Simulation summary

GGA-PBEsol predicts that the band of the bend of CH bonded to two C and Ru (the 2nd highest in wavenumber of 6 such; one mode per cell) at the reacting site after the step RuCp2 → Ru(C5H5)* + C5H5* on Cu(111) (clean) (0.9 nm² cell) (remark: not checked against measurements; the product may have lower forms) has an integrated IR absorption intensity per cell, polarised along the surface normal of 0.0 km/mol. GGA-PBEsol predicts that the band of the skeletal bend at CH bonded to two C and Ru (mixed with the bend of CH bonded to two C and Ru; skeletal bend at Ru bonded to five C and two O; one mode per cell) at the reacting site before the step O-H* + O-Ru(C5H5)* → (O)2Ru* + CpH (earlier: RuCp2 binds at O-H and loses Cp as CpH) on amorphous SiO2 slab bearing 4.1 OH per square nanometer of surface (1.5 nm² cell) (remark: not checked against measurements; one small patch, and a learned potential made the glass; rough, from few k-points) has an integrated IR absorption intensity per cell, summed over both in-plane polarisations of 3.0 km/mol. GGA-PBEsol predicts that the band of the scissor of CH2 bonded to C and Ir (mixed with the C-C stretch of CH2 bonded to C and Ir; one mode per cell) at the reacting site after the step Pt(MeCp)Me3 → C9H15Pt* + H* (Pt(MeCp)Me3 dissociates at a C-H bond of the ring's methyl) on Ir(111) (clean) (1.0 nm² cell) (remark: not checked against measurements; the product may have lower forms) has an integrated IR absorption intensity per cell, polarised along the surface normal of 0.2 km/mol. r2SCAN+rVV10 predicts that the band of the antisymmetric Hf-Cl stretch of Cl bonded to Hf (one mode per cell) at the reacting site after the step O-H* + O-HfCl3* → (O)2HfCl2* + HCl (earlier: HfCl4 binds at O-H and loses Cl as HCl) on amorphous InGaZnO4 slab bearing 6.9 OH per square nanometer of surface (1.2 nm² cell) (remark: not checked against measurements; one small patch, and a learned potential made the glass; the product may have lower forms) has an integrated IR absorption intensity per cell, polarised along the surface normal of 33 km/mol. GGA-PBEsol gives the band of the C-C stretch of CH3 bonded to C (mixed with the rock of CH3 bonded to C; the higher in wavenumber of 2 such; one mode per cell) at the reacting site after the step Si-H* + Ru(EtCp)(dmpd) → Si-Ru(EtCp)* + Hdmpd (dmpd = 2,4-dimethylpentadienyl) on Si(100)-(2×1), with one H on each dimer atom (1.2 nm² cell) (remark: not checked against measurements; the product may have lower forms) an integrated IR absorption intensity per cell, polarised along the surface normal of 0.0 km/mol. r2SCAN+rVV10 predicts that the band of the bend of OH bonded to Hf and two Zr (the higher in wavenumber of 2 such; one mode per cell) at the reacting site before the step O-H* + O-HfCl3* → (O)2HfCl2* + HCl (earlier: HfCl4 binds at O-H and loses Cl as HCl) on hydroxylated monoclinic ZrO2(-111), with 4.5 bridging OH per nm² (1.3 nm² cell) (remark: not checked against measurements) has an integrated IR absorption intensity per cell, polarised along the surface normal of 39 km/mol. GGA-PBEsol predicts that the band of the O-H stretch of hydrogen-bonded OH bonded to two Hf (the higher in wavenumber of 2 such; one mode per cell) at the reacting site after the step O-H* + MoF6 → O-MoF5* + HF on hydroxyl-terminated monoclinic HfO2(-111) with 2.3 terminal and 2.3 bridged OH per nm² (1.3 nm² cell) (remark: not checked against measurements; other bonds also changed, which the equation doesn't show; the product may have lower forms; rough, from few k-points) has an integrated IR absorption intensity per cell, summed over both in-plane polarisations of 380 km/mol. GGA-PBEsol predicts that the band of the O-H stretch of OH bonded to two Al (one mode per cell) at the reacting site before the step O-SiMe3* + Al2Me6 → O-Al2Me5* + SiMe4 (earlier: SiMe3(NMe2) binds at O-H and loses NMe2 as HNMe2) on hydroxylated α-Al2O3(0001) with a bridging OH density of 15.3 nm⁻² (1.4 nm² cell) (remark: not checked against measurements) has an integrated IR absorption intensity per cell, polarised along the surface normal of 11 km/mol. rev-vdW-DF2 gives the band of the C-H stretch of CH3 bonded to N (the lower in wavenumber of 2 such; one mode per cell) at the reacting site after the step SiMe3(NMe2) → SiMe3* + NMe2* on Si3N4(0001) (β phase, clean surface) (1.5 nm² cell) (remark: not checked against measurements; the product may have lower forms) an integrated IR absorption intensity per cell, polarised along the surface normal of 19 km/mol. r2SCAN+rVV10 gives the band of the symmetric Si-C stretch of CH3 bonded to Si (mixed with the symmetric Si-O stretch of O bonded to two Si; the higher in wavenumber of 2 such; one mode per cell) at the reacting site after the step O-H* + SiMe3(NMe2) → O-SiMe3* + HNMe2 on Si0.5Ge0.5(100) surface with OH on the dimer Si and H on the dimer Ge, in a zigzag pattern along each row (1.2 nm² cell) (remark: not checked against measurements; one random arrangement of the alloy; the product may have lower forms) an integrated IR absorption intensity per cell, polarised along the surface normal of 0.4 km/mol. GGA-PBEsol gives the band of the rock of CH3 bonded to Si (mixed with the antisymmetric Si-C stretch of CH3 bonded to Si; the 2nd highest in wavenumber of 3 such; 2 modes per cell) at the reacting site after the step SiMe3(NMe2) → SiMe3* + NMe2* on Ag(111) (clean) (1.2 nm² cell) (remark: not checked against measurements; the product may have lower forms) an integrated IR absorption intensity per cell, polarised along the surface normal of 0.1 km/mol. GGA-PBEsol predicts that the band of the up-and-down vibration of H bonded to three Mo (mixed with the in-plane vibration of H bonded to three Mo; one mode per cell) at the reacting site after the step AlHMe2 → AlMe2* + H* on Mo(110) (clean) (1.1 nm² cell) (remark: not checked against measurements; the product may have lower forms) has an integrated IR absorption intensity per cell, polarised along the surface normal of 0.2 km/mol. GGA-PBEsol predicts that the band of the bend of NH bonded to three Al (the 3rd highest in wavenumber of 4 such; 2 modes per cell) at the reacting site before the step N-H* + N-Hf(NH2)3* → (N)2Hf(NH2)2* + NH3 (earlier: HfCl4 binds at N-H and loses Cl as HCl, then NH3 replaces the grafted group's Cl with NH2, releasing HCl (three times)) on (NH2 + H)/AlN(10-10) at full coverage (one NH2 atop each surface Al, one H atop each surface N) (0.9 nm² cell) (remark: not checked against measurements; another conformer than in r2SCAN+rVV10; rough, from few k-points) has an integrated IR absorption intensity per cell, summed over both in-plane polarisations of 190 km/mol. GGA-PBEsol predicts that the band of the Si-O stretch of O bonded to three La and Si (mixed with the symmetric La-O stretch of O bonded to three La and Si; one mode per cell) at the reacting site after the step O-H* + SiMe3(NMe2) → O-SiMe3* + HNMe2 on hydroxylated hexagonal La2O3(0001) surface with 10.0 OH/nm² (1.2 nm² cell) (remark: not checked against measurements; one of several forms of this termination; the product may have lower forms; rough, from few k-points) has an integrated IR absorption intensity per cell, summed over both in-plane polarisations of 44 km/mol. rev-vdW-DF2 gives the band of the Si-Cl stretch of Cl bonded to Si (one mode per cell) at the reacting site before the step Cl* + H* → HCl(g) (at neighbouring atoms of two dimers in one row (Si-Cl and Si-H)) on otherwise clean Si0.75Ge0.25(001)-2×1 (2.4 nm² cell) (remark: not checked against measurements) an integrated IR absorption intensity per cell, polarised along the surface normal of 23 km/mol. r2SCAN+rVV10 gives the band of the antisymmetric Ga-N stretch of N bonded to three Ga and Hf (mixed with the symmetric Hf-N stretch of N bonded to three Ga and Hf; the highest in wavenumber of 3 such; one mode per cell) at the reacting site after the step HfCl4 → HfCl3* + Cl* on clean GaN(10-10) slab (1.0 nm² cell) (remark: not checked against measurements; the product may have lower forms) an integrated IR absorption intensity per cell, polarised along the surface normal of 28 km/mol. GGA-PBEsol predicts that the band of the Al-Cl stretch of Cl bonded to Al (one mode per cell) at the reacting site after the step AlCl3 → AlCl2* + Cl* on Rh(111) (clean) (1.0 nm² cell) (remark: not checked against measurements; the product may have lower forms) has an integrated IR absorption intensity per cell, polarised along the surface normal of 50 km/mol. rev-vdW-DF2 gives the band of the antisymmetric C-H stretch of CH3 bonded to Si (6 modes per cell) at the reacting site after the step S-H* + SiMe3(NMe2) → S-SiMe3* + HNMe2 on Ge(100)-(2×1) surface made up of H–Ge–Ge–SH dimers with all SH groups on one side of the row (1.3 nm² cell) (remark: not checked against measurements; the product may have lower forms) an integrated IR absorption intensity per cell, polarised along the surface normal of 13 km/mol.